Simulation summary

Calculations on MnBrCl (space group No. 12) with r2SCAN+rVV10 yield a volume of 24.6 Å³ per atom.
Calculations on AlInO3 (space group No. 194) with DFT (r2SCAN) yield a volume of 10.9 Å³ per atom.
With r2SCAN+rVV10, we obtain for SnZnMgSe4 (space group No. 82) a volume of 26.3 Å³ per atom.
With r2SCAN+rVV10, we obtain for CaAlTeI3 (space group P21/m) a volume of 37.9 Å³ per atom.